Simulation summary

Formula	System	Method	Result
isolated S⁰–Sb⁰ atom pair	putative electronic ground state	scalar-relativistic r2SCAN	HOMO level at 0.25 Å separation -2.50 eV; HOMO level at 0.3 Å separation -2.39 eV; HOMO level at 0.35 Å separation -1.75 eV; HOMO level at 0.4 Å separation -1.04 eV; HOMO level at 0.45 Å separation -2.07 eV; HOMO level at 0.5 Å separation -1.70 eV
isolated P⁰–Au⁰ atom pair	putative electronic ground state	scalar-relativistic r2SCAN	HOMO level at 0.25 Å separation -5.75 eV; HOMO level at 0.3 Å separation -4.45 eV; HOMO level at 0.35 Å separation -6.64 eV; HOMO level at 0.4 Å separation -6.75 eV; HOMO level at 0.45 Å separation -7.07 eV; HOMO level at 0.5 Å separation -7.58 eV
an isolated pair of neutral O atoms	lowest electronic state found	scalar-relativistic r2SCAN	HOMO level at 0.3 Å separation -4.06 eV; HOMO level at 0.35 Å separation -3.53 eV; HOMO level at 0.4 Å separation -3.35 eV; HOMO level at 0.45 Å separation -3.23 eV; HOMO level at 0.5 Å separation -3.12 eV; HOMO level at 0.6 Å separation -2.62 eV
an isolated pair of neutral Te and Xe atoms	lowest electronic state found	scalar-relativistic r2SCAN	HOMO level at 0.8 Å separation -3.78 eV; HOMO level at 0.9 Å separation -3.44 eV; HOMO level at 1 Å separation -3.60 eV; HOMO level at 1.1 Å separation -3.93 eV; HOMO level at 1.2 Å separation -4.16 eV; HOMO level at 1.3 Å separation -4.31 eV
isolated In⁰–W⁰ atom pair	putative electronic ground state	scalar-relativistic r2SCAN	HOMO level at 1.5 Å separation -4.63 eV; HOMO level at 1.6 Å separation -4.53 eV; HOMO level at 1.8 Å separation -4.31 eV; HOMO level at 2 Å separation -4.02 eV; HOMO level at 2.2 Å separation -3.71 eV; HOMO level at 2.4 Å separation -4.03 eV
an isolated pair of neutral P and Hf atoms	lowest electronic state found	scalar-relativistic r2SCAN	HOMO level at 0.6 Å separation -4.47 eV; HOMO level at 0.7 Å separation -4.83 eV; HOMO level at 0.8 Å separation -4.35 eV; HOMO level at 0.9 Å separation -3.25 eV; HOMO level at 1 Å separation -4.26 eV; HOMO level at 1.1 Å separation -3.79 eV
isolated Ba⁰–Pt⁰ atom pair	putative electronic ground state	scalar-relativistic r2SCAN	HOMO level at 1.5 Å separation -3.06 eV; HOMO level at 1.6 Å separation -3.09 eV; HOMO level at 1.8 Å separation -3.27 eV; HOMO level at 2 Å separation -3.54 eV; HOMO level at 2.2 Å separation -3.78 eV
isolated Te⁰–Hf⁰ atom pair	putative electronic ground state	scalar-relativistic r2SCAN	HOMO level at 1.5 Å separation -3.79 eV; HOMO level at 1.6 Å separation -4.19 eV; HOMO level at 1.8 Å separation -4.34 eV; HOMO level at 2 Å separation -4.52 eV; HOMO level at 2.2 Å separation -4.72 eV; HOMO level at 2.4 Å separation -4.93 eV
isolated Sc⁰–Re⁰ atom pair	putative electronic ground state	scalar-relativistic r2SCAN	HOMO level at 0.3 Å separation -3.73 eV; HOMO level at 0.35 Å separation -4.62 eV; HOMO level at 0.4 Å separation -4.47 eV; HOMO level at 0.45 Å separation -4.34 eV; HOMO level at 0.5 Å separation -4.17 eV; HOMO level at 0.6 Å separation -4.06 eV
isolated Ne⁰–Al⁰ atom pair	putative electronic ground state	scalar-relativistic r2SCAN	HOMO level at 0.4 Å separation -5.72 eV; HOMO level at 0.45 Å separation -5.27 eV; HOMO level at 0.5 Å separation -4.91 eV; HOMO level at 0.6 Å separation -4.33 eV; HOMO level at 0.7 Å separation -4.12 eV; HOMO level at 0.8 Å separation -3.08 eV
isolated As⁰–I⁰ atom pair	putative electronic ground state	scalar-relativistic r2SCAN	HOMO level at 2.2 Å separation -5.26 eV; HOMO level at 2.4 Å separation -5.62 eV
isolated Ar⁰–Nb⁰ atom pair	putative electronic ground state	scalar-relativistic r2SCAN	HOMO level at 2 Å separation -3.20 eV; HOMO level at 2.2 Å separation -3.19 eV; HOMO level at 2.4 Å separation -3.24 eV; HOMO level at 2.6 Å separation -3.32 eV; HOMO level at 2.8 Å separation -3.40 eV